DFT results

HISS gives oxygen vacancy in amorphous Ga₂O₃ (S8 (180-atom structural model)) (remark: a learned potential made the glass; not checked against measurements; the highest saddle's energy is only estimated) a macroscopic migration barrier, highest saddle on the easiest long-range path minus deepest-site energy, q = +2 of 1.53 eV.
HSE06 (relaxed in HSE06) predicts that interstitial H in amorphous In-Ga-Zn oxide (In:Ga:Zn = 1:4:1) (174-atom sample no. 3) (remark: a learned potential made the glass; the activation energy is too high, to judge by measurements) has a macroscopic migration barrier, highest saddle on the easiest long-range path minus deepest-site energy, q = +1 of 1.35 eV.